## solute Ar atom at the [001] symmetric tilt CSL boundary Σ17(410) in fcc Cu, preferred segregation site, areal solute density 1/0.79 nm⁻²
r2SCAN results
shortest Ar-Cu distance from the solute: 2.75 Å
Bader charge on the Ar solute atom: -0.11 e
Voronoi polyhedral volume of the Ar solute atom: 16.8 Å3